1. In0.875Ga0.125As0.5P0.5/In0.3125Ga0.6875As0.5P0.5 on InP(001): HSE06 + spin-orbit coupling conduction band step from In0.875Ga0.125As0.5P0.5 to In0.3125Ga0.6875As0.5P0.5 0.216 eV, valence band step from In0.3125Ga0.6875As0.5P0.5 to In0.875Ga0.125As0.5P0.5 -0.137 eV, theoretical energy gap of In0.875Ga0.125As0.5P0.5 0.872 eV, theoretical energy gap of In0.3125Ga0.6875As0.5P0.5 0.951 eV
2. NbN(100) (Fm-3m)/Zn2SnO4(001) (Imma) [spinel (100)] interface: r2SCAN+rVV10 (remark: this method failed a lab check: work of separation) work of separation per unit area 2.53 J m⁻²
3. Fe3Al2Si4(010) (Cmcm)/LaYO3(001) (Pnma) contact: r2SCAN+rVV10 with HSE06 band edges (remark: this method failed a lab check: a barrier's change between two metals on one substrate) n-type barrier height 2.14 eV, p-type barrier height 4.22 eV
4. ZrN(100) (Fm-3m)/LaAlO3(100) (Pm-3m) interface, lattice match 2: r2SCAN+rVV10 (remark: this method failed a lab check: work of separation) work of separation per unit area 1.55 J m⁻²
5. P-6m2 TaN(11-20) on P4/mbm Nb3Si2(100): r2SCAN+rVV10 work of separation per unit area 3.73 J m⁻², closest atomic contact across the interface 2.02 Å, work function of TaN minus that of Nb3Si2 1.43 eV
6. RbIO3(11-20) (R3m)/CuGaSe2(110) (I-42d) heterointerface: r2SCAN+rVV10 with HSE06 band edges valence band step from CuGaSe2 to RbIO3 -2.26 eV, conduction band step from CuGaSe2 to RbIO3 -0.0344 eV
7. BN(110) (F-43m)/HfO2(101) (P42/nmc) heterointerface, lattice match 3: r2SCAN+rVV10 with HSE06 band edges valence band step from HfO2 to BN 1.02 eV, conduction band step from HfO2 to BN 0.508 eV
8. Pd(111) on a Li2CO3(001) substrate: r2SCAN+rVV10 (remark: this method failed a lab check: a work of adhesion's change between two substrates) interface separation energy 0.520 J m⁻², work of adhesion (lesser of the work of separation and twice the metal surface energy) 0.518 J m⁻², θ_c 137 deg
9. GeO2(100) (P42/mnm)/SrNb2O6(101) (P21/c) interface: r2SCAN+rVV10 work of separation per unit area 0.912 J m⁻², closest atomic contact across the interface 1.87 Å, interface dipole barrier 1.37 eV
10. Ti2O(0001) (P-3m1)/Y2C(0001) (R-3m) interface: r2SCAN+rVV10 work of separation per unit area 3.12 J m⁻², closest atomic contact across the interface 2.16 Å, work function of Ti2O minus that of Y2C 1.06 eV
11. Pd(001) on a polar orthorhombic hafnia-structured HfO2(100) substrate: r2SCAN+rVV10 metal–substrate distance 1.65 Å
12. Sn(100) on a Ca-terminated CaSnO3(010) substrate: r2SCAN+rVV10 with HSE06 band edges n-type barrier height 0.349 eV